DFT results

r2SCAN predicts that molybdenum germanide (MoGe) (space group P213) has an EFG tensor eigenvalue Vzz for Mo of -2.09 ×10²¹ V/m², an EFG asymmetry (Mo) of 0.00, an abs(CQ) for Mo of 1.11 MHz, a highest nuclear quadrupole resonance frequency of molybdenum of 0.334 MHz, an EFG tensor eigenvalue Vzz for Ge of -8.04 ×10²¹ V/m² and an EFG asymmetry (Ge) of 0.00. r2SCAN gives lanthanum iridium silicide (La3Ir3Si) (space group C2/m) an EFG tensor eigenvalue Vzz for Si of 2.36 ×10²¹ V/m² and an EFG asymmetry (Si) of 0.43. r2SCAN predicts that intermetallic ZrZnInGa (space group Pmmm) has an EFG tensor eigenvalue Vzz for Ga of 9.26 ×10²¹ V/m², an EFG asymmetry (Ga) of 0.16, an abs(CQ) for Ga of 38.3 MHz and a highest nuclear quadrupole resonance frequency of gallium of 19.2 MHz. r2SCAN+rVV10 gives rubidium technetium bromide (Rb2TcBr6) (space group Fm-3m) an EFG tensor eigenvalue Vzz for Rb of 0.012 ×10²¹ V/m², an EFG asymmetry (Rb) of 0.00, an abs(CQ) for Rb of 0.039 MHz, a highest nuclear quadrupole resonance frequency of rubidium of 0.020 MHz, an EFG tensor eigenvalue Vzz for Tc of -0.022 ×10²¹ V/m² and an EFG asymmetry (Tc) of 0.00.